First-principles data

crystal & theory & remark & result \\
\hline
amorphous (B$_2$O$_3$)$_{0.408}$(GeO$_2$)$_{0.254}$(SiO$_2$)$_{0.254}$(ZnO)$_{0.085}$ & r2SCAN+rVV10 & a learned potential made the glass; the cells have voids & harmonic phonon specific heat at 100 K 0.286 J g⁻¹ K⁻¹; harmonic phonon specific heat at 150 K 0.411 J g⁻¹ K⁻¹; harmonic phonon specific heat at 200 K 0.518 J g⁻¹ K⁻¹; harmonic phonon specific heat at 250 K 0.611 J g⁻¹ K⁻¹; harmonic phonon specific heat at room temperature 0.692 J g⁻¹ K⁻¹; harmonic phonon specific heat at 400 K 0.820 J g⁻¹ K⁻¹ \\
amorphous (GeO$_2$)$_{0.5}$(SiO$_2$)$_{0.5}$ & r2SCAN+rVV10 & a learned potential made the glass & harmonic phonon specific heat at 100 K 0.236 J g⁻¹ K⁻¹; harmonic phonon specific heat at 150 K 0.351 J g⁻¹ K⁻¹; harmonic phonon specific heat at 200 K 0.445 J g⁻¹ K⁻¹; harmonic phonon specific heat at 250 K 0.521 J g⁻¹ K⁻¹; harmonic phonon specific heat at room temperature 0.585 J g⁻¹ K⁻¹; harmonic phonon specific heat at 400 K 0.679 J g⁻¹ K⁻¹ \\
amorphous Zr47Ti31Hf11Y11 oxide & r2SCAN+rVV10 & a learned potential made the glass & harmonic phonon specific heat at 500 K 0.552 J g⁻¹ K⁻¹; harmonic phonon specific heat at 600 K 0.571 J g⁻¹ K⁻¹ \\
amorphous (SnO$_2$)$_{0.821}$(HfO$_2$)$_{0.154}$(In$_2$O$_3$)$_{0.026}$ & r2SCAN+rVV10 & a learned potential made the glass & harmonic phonon specific heat at 100 K 0.145 J g⁻¹ K⁻¹; harmonic phonon specific heat at 150 K 0.218 J g⁻¹ K⁻¹; harmonic phonon specific heat at 200 K 0.276 J g⁻¹ K⁻¹; harmonic phonon specific heat at 250 K 0.319 J g⁻¹ K⁻¹; harmonic phonon specific heat at room temperature 0.351 J g⁻¹ K⁻¹; harmonic phonon specific heat at 400 K 0.392 J g⁻¹ K⁻¹ \\
a-Al0.77Hf0.17Sr0.06OxNy (N/(N+O) = 0.07) & r2SCAN+rVV10 & a learned potential made the glass & harmonic phonon specific heat at 500 K 0.657 J g⁻¹ K⁻¹; harmonic phonon specific heat at 600 K 0.689 J g⁻¹ K⁻¹ \\
amorphous Si57H43 at 1.769 g/cm³ & r2SCAN+rVV10 & a learned potential made the glass & harmonic phonon specific heat at 100 K 0.348 J g⁻¹ K⁻¹; harmonic phonon specific heat at 150 K 0.534 J g⁻¹ K⁻¹; harmonic phonon specific heat at 200 K 0.696 J g⁻¹ K⁻¹; harmonic phonon specific heat at 250 K 0.826 J g⁻¹ K⁻¹; harmonic phonon specific heat at room temperature 0.925 J g⁻¹ K⁻¹; harmonic phonon specific heat at 400 K 1.06 J g⁻¹ K⁻¹ \\
amorphous Fe$_{76}$Y$_{10}$Co$_8$B$_6$ (at.%) & r2SCAN & a learned potential made the glass & harmonic phonon specific heat at 100 K 0.243 J g⁻¹ K⁻¹; harmonic phonon specific heat at 150 K 0.323 J g⁻¹ K⁻¹; harmonic phonon specific heat at 200 K 0.364 J g⁻¹ K⁻¹; harmonic phonon specific heat at 250 K 0.388 J g⁻¹ K⁻¹; harmonic phonon specific heat at room temperature 0.402 J g⁻¹ K⁻¹; harmonic phonon specific heat at 400 K 0.417 J g⁻¹ K⁻¹ \\
amorphous Ba45Zn32Si23 oxide & r2SCAN+rVV10 & a learned potential made the glass & harmonic phonon specific heat at 500 K 0.457 J g⁻¹ K⁻¹; harmonic phonon specific heat at 600 K 0.471 J g⁻¹ K⁻¹ \\
amorphous (In$_2$O$_3$)$_{0.434}$(WO$_3$)$_{0.264}$(Al$_2$O$_3$)$_{0.116}$(SiO$_2$)$_{0.186}$ & r2SCAN+rVV10 & a learned potential made the glass & harmonic phonon specific heat at 500 K 0.463 J g⁻¹ K⁻¹; harmonic phonon specific heat at 600 K 0.482 J g⁻¹ K⁻¹ \\
amorphous (SiO$_2$)$_{0.895}$(Al$_2$O$_3$)$_{0.066}$(B$_2$O$_3$)$_{0.039}$ & r2SCAN+rVV10 & a learned potential made the glass; the cells have voids & harmonic phonon specific heat at 100 K 0.267 J g⁻¹ K⁻¹; harmonic phonon specific heat at 150 K 0.419 J g⁻¹ K⁻¹; harmonic phonon specific heat at 200 K 0.547 J g⁻¹ K⁻¹; harmonic phonon specific heat at 250 K 0.656 J g⁻¹ K⁻¹; harmonic phonon specific heat at room temperature 0.747 J g⁻¹ K⁻¹; harmonic phonon specific heat at 400 K 0.888 J g⁻¹ K⁻¹ \\
amorphous Si64Na27P9 oxide & r2SCAN+rVV10 & a learned potential made the glass & harmonic phonon specific heat at 100 K 0.323 J g⁻¹ K⁻¹; harmonic phonon specific heat at 150 K 0.476 J g⁻¹ K⁻¹; harmonic phonon specific heat at 200 K 0.599 J g⁻¹ K⁻¹; harmonic phonon specific heat at 250 K 0.699 J g⁻¹ K⁻¹; harmonic phonon specific heat at room temperature 0.783 J g⁻¹ K⁻¹; harmonic phonon specific heat at 400 K 0.909 J g⁻¹ K⁻¹ \\
amorphous Si$_{90}$H$_{10}$ (density 2.382 g/cm³) & r2SCAN+rVV10 & a learned potential made the glass & harmonic phonon specific heat at 500 K 0.868 J g⁻¹ K⁻¹; harmonic phonon specific heat at 600 K 0.895 J g⁻¹ K⁻¹ \\
amorphous Ge$_{20}$Sb$_{27}$Se$_{53}$ (at.%) & r2SCAN+rVV10 & a learned potential made the glass & harmonic phonon specific heat at 500 K 0.275 J g⁻¹ K⁻¹; harmonic phonon specific heat at 600 K 0.276 J g⁻¹ K⁻¹ \\
amorphous Si$_{0.42}$Al$_{0.23}$Ba$_{0.23}$Sr$_{0.12}$O$_{0.705}$N$_{0.554}$ & r2SCAN+rVV10 & a learned potential made the glass & harmonic phonon specific heat at 500 K 0.596 J g⁻¹ K⁻¹; harmonic phonon specific heat at 600 K 0.626 J g⁻¹ K⁻¹ \\
amorphous Si$_{0.66}$Al$_{0.34}$O$_{0.822}$N$_{0.672}$ & r2SCAN+rVV10 & a learned potential made the glass & harmonic phonon specific heat at 500 K 0.977 J g⁻¹ K⁻¹; harmonic phonon specific heat at 600 K 1.04 J g⁻¹ K⁻¹ \\
amorphous (HfO$_2$)$_{0.51}$(SrO)$_{0.3}$(ZrO$_2$)$_{0.19}$ & r2SCAN+rVV10 & a learned potential made the glass & harmonic phonon specific heat at 100 K 0.148 J g⁻¹ K⁻¹; harmonic phonon specific heat at 150 K 0.214 J g⁻¹ K⁻¹; harmonic phonon specific heat at 200 K 0.264 J g⁻¹ K⁻¹; harmonic phonon specific heat at 250 K 0.300 J g⁻¹ K⁻¹; harmonic phonon specific heat at room temperature 0.326 J g⁻¹ K⁻¹; harmonic phonon specific heat at 400 K 0.359 J g⁻¹ K⁻¹ \\
amorphous (SnO$_2$)$_{0.739}$(In$_2$O$_3$)$_{0.136}$(ZnO)$_{0.125}$ & r2SCAN+rVV10 & a learned potential made the glass & harmonic phonon specific heat at 500 K 0.442 J g⁻¹ K⁻¹; harmonic phonon specific heat at 600 K 0.456 J g⁻¹ K⁻¹ \\
amorphous Ge$_9$Si$_{29}$As$_{27}$Se$_{35}$ (at.%) & r2SCAN+rVV10 & a learned potential made the glass & harmonic phonon specific heat at 500 K 0.383 J g⁻¹ K⁻¹; harmonic phonon specific heat at 600 K 0.388 J g⁻¹ K⁻¹ \\
amorphous Ga$_{13}$Ge$_7$Sb$_{50}$S$_{30}$ (at.%) & r2SCAN+rVV10 & a learned potential made the glass; the alloy has partly unmixed & harmonic phonon specific heat at 100 K 0.199 J g⁻¹ K⁻¹; harmonic phonon specific heat at 150 K 0.238 J g⁻¹ K⁻¹; harmonic phonon specific heat at 200 K 0.259 J g⁻¹ K⁻¹; harmonic phonon specific heat at 250 K 0.270 J g⁻¹ K⁻¹; harmonic phonon specific heat at room temperature 0.277 J g⁻¹ K⁻¹; harmonic phonon specific heat at 400 K 0.284 J g⁻¹ K⁻¹ \\
amorphous In36Al26Ga24Sn14 oxide & r2SCAN+rVV10 & a learned potential made the glass & harmonic phonon specific heat at 500 K 0.530 J g⁻¹ K⁻¹; harmonic phonon specific heat at 600 K 0.549 J g⁻¹ K⁻¹ \\
amorphous (HfO$_2$)$_{0.5}$(ZrO$_2$)$_{0.364}$(Al$_2$O$_3$)$_{0.091}$(Ta$_2$O$_5$)$_{0.045}$ & r2SCAN+rVV10 & a learned potential made the glass & harmonic phonon specific heat at 100 K 0.134 J g⁻¹ K⁻¹; harmonic phonon specific heat at 150 K 0.207 J g⁻¹ K⁻¹; harmonic phonon specific heat at 200 K 0.267 J g⁻¹ K⁻¹; harmonic phonon specific heat at 250 K 0.312 J g⁻¹ K⁻¹; harmonic phonon specific heat at room temperature 0.345 J g⁻¹ K⁻¹; harmonic phonon specific heat at 400 K 0.388 J g⁻¹ K⁻¹ \\
amorphous (Al$_2$O$_3$)$_{0.389}$(ZrO$_2$)$_{0.542}$(TiO$_2$)$_{0.069}$ & r2SCAN+rVV10 & a learned potential made the glass & harmonic phonon specific heat at 500 K 0.724 J g⁻¹ K⁻¹; harmonic phonon specific heat at 600 K 0.756 J g⁻¹ K⁻¹ \\
amorphous As$_{47}$Se$_{53}$ (at.%) & r2SCAN+rVV10 & a learned potential made the glass & harmonic phonon specific heat at 100 K 0.224 J g⁻¹ K⁻¹; harmonic phonon specific heat at 150 K 0.268 J g⁻¹ K⁻¹; harmonic phonon specific heat at 200 K 0.289 J g⁻¹ K⁻¹; harmonic phonon specific heat at 250 K 0.301 J g⁻¹ K⁻¹; harmonic phonon specific heat at room temperature 0.307 J g⁻¹ K⁻¹; harmonic phonon specific heat at 400 K 0.314 J g⁻¹ K⁻¹ \\
amorphous (In$_2$O$_3$)$_{0.77}$(WO$_3$)$_{0.23}$ & r2SCAN+rVV10 & a learned potential made the glass & harmonic phonon specific heat at 100 K 0.161 J g⁻¹ K⁻¹; harmonic phonon specific heat at 150 K 0.230 J g⁻¹ K⁻¹; harmonic phonon specific heat at 200 K 0.283 J g⁻¹ K⁻¹; harmonic phonon specific heat at 250 K 0.321 J g⁻¹ K⁻¹; harmonic phonon specific heat at room temperature 0.348 J g⁻¹ K⁻¹; harmonic phonon specific heat at 400 K 0.383 J g⁻¹ K⁻¹ \\